First-principles data

compound & symmetry & system & method & result \\
\hline
CuPt$_{7}$ & Fm$\bar{3}$m & Au$_{Pt}$ center (next to 12 Pt), site fraction 1/28 & DFT-r2SCAN & unit-cell edge length a 7.818 Å; average of the 12 shortest interatomic distances from the doping site 2.782 Å; volume change per atom 0.484 % \\
HfMg$_{2}$O$_{4}$ & C2/m & - & DFT-HSE06 & atomic volume 13 A^3/atom \\
AuCZr$_{2}$(001) surface & Cmcm & slab thickness = 7.0 Å & DFT-PBEsol & N(E) within ~0.2 eV of E$_{F}$ 0.890 states/eV per atom \\
Zr2Ti2MoC4 & Cm & - & MACE-MPA-0 (machine-learned potential) & Hill shear modulus 129.6 GPa; Hill Young's modulus E$_{H}$ 319.9 GPa; maximum zone-centre vibrational frequency of the computational cell 701.7 cm-1; energy relative to the composition-weighted average of Ti$_{4}$MoC$_{4}$ and Zr$_{4}$MoC$_{4}$ in their I4/m forms 53.96 meV per atom; Poisson's ratio (Voigt–Reuss–Hill average) 0.234; longitudinal wave velocity of the polycrystalline aggregate 7.762 km/s \\